Q: What does ωB97M-V//ωB97X-D3(BJ) give for the unimolecular dissociation pathway ZrF(OH)₂⁻ → OH⁻ + ZrF(OH) in vacuum (remark: not checked against measurements; a ground state's spin is unsure)?
A: The dissociation energy D_0 is 4.51 eV.

Q: What does ωB97M-V//ωB97X-D3(BJ) give for the gas-phase dissociation SnH2Me⁻ → SnH2 + CH3⁻ (remark: not checked against measurements)?
A: The dissociation energy D_0 is 3.38 eV.

Task: estimate the ωB97M-V//ωB97X-D3(BJ) result for the reaction BCl₂(AsH₃)⁺(g) → BCl₂(g) + AsH₃⁺(g) (remark: not checked against measurements).
Answer: dissociation energy D_0 4.21 eV

Task: estimate the ωB97M-V//ωB97X-D3(BJ) result for the reaction Rh(NH₂)₃⁺(g) → Rh(NH₂)₂(g) + NH₂⁺(g) (remark: not checked against measurements).
Answer: dissociation energy D_0 5.85 eV

Q: What does ωB97M-V//ωB97X-D3(BJ) give for gas-phase cleavage of the Sr⁺–F bond in SrF⁺ to give Sr⁺ and F (remark: not checked against measurements)?
A: The dissociation energy D_0 is 5.86 eV.

Task: estimate the ωB97M-V//ωB97X-D3(BJ) result for the gas-phase dissociation OF2⁻ (much stretched) → OF + F⁻ (remark: not checked against measurements).
Answer: dissociation energy D_0 0.78 eV

Task: estimate the ωB97M-V//ωB97X-D3(BJ) result for the gas-phase reaction MoO₂FCl⁻ → MoO₂Cl⁻ + F (remark: not checked against measurements; a ground state's spin is unsure).
Answer: dissociation energy D_0 5.41 eV

Task: estimate the ωB97M-V//ωB97X-D3(BJ) result for the gas-phase reaction WF₂Cl₂⁻ → WF₂Cl⁻ + Cl (remark: not checked against measurements).
Answer: dissociation energy D_0 5.00 eV

Q: What does ωB97M-V//ωB97X-D3(BJ) give for the gas-phase dissociation MgCpH⁻ → MgH⁻ + Cp (remark: not checked against measurements; more diffuse functions might bind the anion more; the ion is at best metastable)?
A: The dissociation energy D_0 is 2.58 eV.

Task: estimate the ωB97M-V//ωB97X-D3(BJ) result for the gas-phase dissociation ZnEt(OSiMe3)⁻ → ZnEt⁻ + OSiMe3 (remark: not checked against measurements; the ion is at best metastable).
Answer: dissociation energy D_0 3.74 eV

Q: What does ωB97M-V//ωB97X-D3(BJ) give for cleavage of free SnF₃(OH)⁺ into SnF₂(OH) and F with the charge retained on the F fragment (remark: not checked against measurements)?
A: The dissociation energy D_0 is 9.95 eV.

Q: What does ωB97M-V//ωB97X-D3(BJ) give for the dissociation of CHBr₃⁻ into CHBr₂ and Br⁻ in the gas phase (remark: not checked against measurements)?
A: The dissociation energy D_0 is 0.30 eV.

Task: estimate the ωB97M-V//ωB97X-D3(BJ) result for the gas-phase dissociation SnMe3(SiCl3)⁺ → SnMe2(SiCl3) + CH3⁺ (remark: not checked against measurements).
Answer: dissociation energy D_0 4.05 eV

Q: What does ωB97M-V//ωB97X-D3(BJ) give for the dissociation of SnHBr₂⁻ into SnHBr and Br⁻ in the gas phase (remark: not checked against measurements)?
A: The dissociation energy D_0 is 1.93 eV.

Q: What does ωB97M-V//ωB97X-D3(BJ) give for the gas-phase dissociation RuFCl⁻ → RuF⁻ + Cl (remark: not checked against measurements)?
A: The dissociation energy D_0 is 5.35 eV.

Task: estimate the ωB97M-V//ωB97X-D3(BJ) result for the gas-phase dissociation ReO3(OMe)⁻ → ReO2(OMe)⁻ + O (remark: not checked against measurements).
Answer: dissociation energy D_0 5.46 eV

Task: estimate the ωB97M-V//ωB97X-D3(BJ) result for cleavage of free PtCl₂(CO)₂⁺ into PtCl(CO)₂ and Cl with the charge retained on the Cl fragment (remark: not checked against measurements).
Answer: dissociation energy D_0 6.60 eV

Task: estimate the ωB97M-V//ωB97X-D3(BJ) result for the gas-phase dissociation SnHEt⁻ → SnEt⁻ + H (remark: not checked against measurements).
Answer: dissociation energy D_0 2.69 eV

Q: What does ωB97M-V//ωB97X-D3(BJ) give for the gas-phase dissociation AlBr2⁻ → AlBr + Br⁻ (remark: not checked against measurements)?
A: The dissociation energy D_0 is 1.48 eV.

Task: estimate the ωB97M-V//ωB97X-D3(BJ) result for the gas-phase dissociation SiCl2(NCMe)⁺ → SiCl2 + MeCN⁺ (NCMe: acetonitrile) (remark: not checked against measurements).
Answer: dissociation energy D_0 4.79 eV

Q: What does ωB97M-V//ωB97X-D3(BJ) give for cleavage of free CHFI⁺ into CHI and F with the charge retained on the F fragment (remark: not checked against measurements; a ground state's spin is unsure)?
A: The dissociation energy D_0 is 14.21 eV.

Task: estimate the ωB97M-V//ωB97X-D3(BJ) result for the gas-phase dissociation Me2O⁺ → CH2OMe⁺ + H (parent molecule: dimethyl ether) (remark: not checked against measurements).
Answer: dissociation energy D_0 1.25 eV

Task: estimate the ωB97M-V//ωB97X-D3(BJ) result for the breakup of the gaseous La(NH₂)⁺ ion into a singly charged lanthanum cation and neutral NH₂ (remark: not checked against measurements; an atom's spin-orbit lowering may be too small).
Answer: dissociation energy D_0 4.29 eV

Q: What does ωB97M-V//ωB97X-D3(BJ) give for the gas-phase dissociation AsH2(OtBu)⁺ → AsH(OtBu) + H⁺ (remark: not checked against measurements; the ion is at best metastable)?
A: The dissociation energy D_0 is 7.61 eV.